Calculated properties

formula & symmetry & system & method & remark & result \\
\hline
rhombohedral Zn$_{2}$In$_{2}$O$_{5}$ & #160 & - & r²SCAN & - & static permittivity 14.0 \\
trigonal Ba$_{2}$NiPtO$_{6}$ & #164 & - & r²SCAN+U & has imaginary modes & most imaginary phonon frequency -30 cm-1; highest phonon frequency 635 cm-1 \\
CdSiSb2 & I-42d & - & r²SCAN & - & band gap's slope at 300 K (by thermal expansion) -0.23 meV/K; band gap's zero point shift (by thermal expansion) -30 meV; band gap's shift at 300 K (by thermal expansion) -79 meV \\
triclinic Ca$_{3}$MgFe$_{2}$(CO$_{3}$)$_{6}$ & #2 & T = 300 K & r²SCAN+U & - & lattice thermal conductivity (a) 4.2 W/(m K); lattice thermal conductivity (b) 4.1 W/(m K); lattice thermal conductivity (c) 3.4 W/(m K) \\
rhombohedral ScCl$_{3}$ & #148 & T = 300 K & r²SCAN+rVV10 & - & cubic forces at classical thermal displacements percent of harmonic 19; four phonon percent of heat carrying phonons scattering 15; tunnelling percent of conductivity 6 \\
NASICON-type NaSn$_{2}$(PO$_{4}$)$_{3}$ & #148 & CB electrons & r²SCAN + SOC & - & Seebeck coefficient at 900 K (doping 1e+18 per cm³) -551 μV/K; Seebeck coefficient at 900 K (doping 1e+19 per cm³) -354 μV/K; Seebeck coefficient at 900 K (doping 1e+20 per cm³) -170 μV/K \\
CuAu-ordered Ga2SbAs & P-4m2 & - & HSE06 + SOC & - & undoped Seebeck coefficient (a, 300 K) -496 μV/K; undoped Seebeck coefficient (a, 600 K) -276 μV/K; undoped Seebeck coefficient (a, 900 K) -194 μV/K; undoped Seebeck coefficient (c, 300 K) -601 μV/K; undoped Seebeck coefficient (c, 600 K) -292 μV/K; undoped Seebeck coefficient (c, 900 K) -190 μV/K \\
tetragonal Ba$_{4}$SnAs$_{4}$ & #137 & - & r²SCAN+rVV10 and r²SCAN & - & electron Frohlich coupling 1.89; electron polaron binding 36 meV; hole Frohlich coupling 1.67; hole polaron binding 32 meV; hole polaron mass 1.2 m_e; mean longitudinal polar phonon 19 meV \\
SrAl2Sb2 & R-3m & - & r²SCAN+rVV10 & - & rms displacement at 298 K (Sr, c) 0.117 Å; rms displacement at 298 K (Sr, perpendicular to c) 0.106 Å; rms displacement at 298 K (Al, c) 0.107 Å; rms displacement at 298 K (Al, perpendicular to c) 0.108 Å; rms displacement at 298 K (Sb, c) 0.110 Å; rms displacement at 298 K (Sb, perpendicular to c) 0.096 Å \\
tetragonal Na$_{5}$Pr$_{4}$Ge$_{4}$O$_{16}$F & #82 & - & r²SCAN & signs depend on the cell's orientation & second-harmonic coefficient (d31) -0.38 pm/V; second-harmonic coefficient (d14) 0.04 pm/V \\
monoclinic BaYF$_{5}$ & #15 & hole carriers & HSE06 + SOC & The holes are so heavy that they may hop rather than move in bands, which the calculation assumes & highest power factor over relaxation time (300 K) 6.8 ×10¹⁰ W/(m K² s); highest power factor over relaxation time (600 K) 9.9 ×10¹⁰ W/(m K² s); highest power factor over relaxation time (900 K) 10 ×10¹⁰ W/(m K² s) \\
Ge3As2Se6 & R-3m & - & r²SCAN+rVV10 & has imaginary modes; without LO-TO splitting & top optical phonon 231 cm⁻¹ \\
orthorhombic LiMgVO$_{4}$ & #63 & CB electrons & HSE06 + SOC & - & Seebeck coefficient at 900 K (doping 1e+18 per cm³) -864 μV/K; Seebeck coefficient at 900 K (doping 1e+19 per cm³) -666 μV/K; Seebeck coefficient at 900 K (doping 1e+20 per cm³) -468 μV/K; Seebeck coefficient at 900 K (doping 1e+21 per cm³) -273 μV/K \\
monoclinic BiRuO$_{4}$ & #15 & - & r²SCAN & - & net moment 0.00 μB per atom \\
InAsTe3 & P21/m & - & r²SCAN+rVV10 & - & mean phonon frequency 98 cm-1; Debye temperature of the mean phonon frequency 188 K; widest phonon gap 0 cm-1; zero point energy 18.3 meV/atom; isochoric specific heat at 298 K 0.213 J/(g K) \\
tetragonal Cd$_{2}$OS & #122 & - & r²SCAN & - & static permittivity 10.9 \\